Rh(111)/Ru(0001) (coherent interface, interfacial solute: P) (most favourable solute site, one atom per 0.75 nm² of interface, 1:1 surface-cell matching, twisted by 0°, Ru lattice strained -0.6% and -0.6%) was studied in DFT-r2SCAN (remark: an idealized interface, with no sites tried inside the Ru), where its nearest Rh neighbour distance from the P solute equals 2.45 Å, its Bader charge of the P solute equals -0.09 e and its atomic volume of the P solute (Voronoi) equals 13.5 Å^3.
Within DFT-r2SCAN, P substituting for Rh at the Σ3 (111)[11̄0] symmetric tilt grain boundary in RhAl with the CsCl structure (lowest-energy site, one solute atom per 0.61 nm²) is found to have a nearest Rh neighbour distance from the P solute of 2.34 Å, a nearest Al neighbour distance from the P solute of 2.58 Å and an atomic volume of the P solute (Voronoi) of 14.3 Å^3.